At the PBEsol ΔSCF on r²SCAN+rVV10 geometries level, a surface Hf atom (bonded to 4 O, and to F of the adsorbate; 0.9 Å below the adsorbate-free surface's top heavy atom) beside intact adsorbed BF3 on clean monoclinic HfO2(001) surface (areal coverage of 0.95 per square nanometer) (remark: its lab check passed, but had no case like this; the surface is metastable, as it has a lower form; partly dissociated, with a bond stretched by over 18%; its calibration, in a metal, may not carry over; at best metastable, as a reacted form is lower; a bond of the surface opens; less sure for a transition metal in a compound) shows a Hf 4f7/2 binding energy (referenced to the vacuum level of the adsorbate-free surface, calibrated to one measured line) of 22.06 eV.